AgPdSn2 [P4/mmm], on the lattice of AgInSn2 by SCAN+rVV10 → density of states N(E) averaged over approximately EF ± 0.2 eV 0.445 states/eV per atom, avg. Fermi velocity vF 7.050 10⁵ m/s
Sr₃CuAg₂As₃ [No. 155] by HSE06 → polycrystalline longitudinal elastic wave velocity vl 4.136 km s⁻¹, polycrystalline transverse sound velocity 2.388 km s⁻¹, Debye temperature from elastic wave velocities 271.4 K
BaMn2As2O [P4/mmm] by AM05 → density of states N(E) averaged over approximately EF ± 0.4 eV 0.630 states/eV per atom, largest local magnetic moment (spin contribution) 3.201 Bohr magnetons
Ni₂AlGe [No. 123] by r2SCAN → density of states N(E) averaged over approximately EF ± 0.4 eV 0.325 states/eV per atom, highest Gamma-point phonon wavenumber of the calculated cell 325.5 1/cm
ScNb₅ [No. 65] by PBEsol (remark: doubtful) → electron-phonon interaction constant lambda 1.938, conduction-electron mean free path at 300 K 1.058 nm
Ta₂CrMn₂Co [No. 12] by PBEsol → formation energy -0.2 eV/atom
YGeS [No. 129] by PBEsol → formation energy -1.4 eV/atom
Y₃BiO₂S₄ [No. 8] by r2SCAN → formation energy -2.4 eV/atom
RuAl₃ [No. 223] by TM → density of states N(E) averaged over approximately EF ± 0.2 eV 0.368 states/eV per atom
Ir₅Pt [No. 65], (001) in-plane biaxial strain of +1% by r2SCAN → cell volume per atom 15 Å3/atom
InAl2P2As [P3m1], +4.5% biaxial strain in the (10-10) plane by r2SCAN → lowest zone-centre optic mode frequency (negative when imaginary) 63.83 1/cm, isotropic average of the lattice thermal conductivity tensor at 300 K 19.47 W m-1 K-1, lattice contribution to the thermal conductivity normal to the c axis at 300 K 23.86 W m-1 K-1, lattice thermal conductivity in the c direction at 300 K 10.70 W m-1 K-1, Tr(κL)/3 at 300 K with zero isotopic mass variance 19.49 W m-1 K-1
LaFe₂Ga₂ [No. 139] by PBEsol (remark: without LO-TO splitting) → maximum zone-center phonon frequency (no LO-TO splitting) 258 1/cm
Cs₂TiBr₄Cl₂ [No. 139], at the lattice parameters of Rb₂TiBr₄Cl₂ by r2SCAN (remark: without LO-TO splitting) → maximum zone-center phonon frequency (no LO-TO splitting) 342 1/cm
BaIn₂SnO₆ [No. 146] by PBEsol (remark: without LO-TO splitting) → maximum zone-center phonon frequency (no LO-TO splitting) 633 1/cm
AgAlSnS₄ [No. 82] by PBEsol → bulk modulus B 34 GPa
Hf₂TiSSe₅ [No. 156] by rVV10 (remark: without LO-TO splitting) → maximum zone-center phonon frequency (no LO-TO splitting) 298 1/cm
Mg3BN3 [P4/mmm], +1.6% biaxial strain in the (001) plane by MS0 → elastic strain energy 4.264 meV per atom, avg. in-plane stress (+ = tension) 4.341 GPa
Cu₂InAlS₂Se₂ [No. 1] by HISS (remark: without LO-TO splitting) → maximum zone-center phonon frequency (no LO-TO splitting) 435 1/cm
Sr₃CaSe₄ [No. 65] by r2SCAN (remark: doubtful) → conduction-band effective mass 0.40 m_e
CaBiS₂Br [No. 12] by r2SCAN → static εr 20
Na₂TlPS₄ [No. 121] by HSE06 (remark: doubtful) → orientationally averaged effective hole mass (harmonic average) 0.716 m_e
In₈SnPb [No. 12], (010) in-plane biaxial strain of -0.8% by HSE06 → density of states N(E) averaged over approximately EF ± 0.2 eV 0.396 states/eV per atom, avg. in-plane stress (+ = tension) -0.414 GPa
Li₂TlP [No. 225] by r²SCANh → calculated smallest direct gap 0.380 eV
SnGe5C2 [R3m] by r2SCAN (remark: without LO-TO splitting) → maximum zone-center phonon frequency (no LO-TO splitting) 860 1/cm